Simulation summary

With r2SCAN on HSE06 geometries, we obtain for Be_B-Be_B in h-boron nitride (at the measured lattice, charge -1, spin 1/2, about C2 symmetry, nucleus: B with 3 N at 1.42 to 1.45 Å, 3.13 Å from the atom with the most spin) a quadrupole coupling eQVzz/h of ¹¹B of 3.89 MHz and a net spin on the atom (in its Voronoi cell) of 0.004 electrons.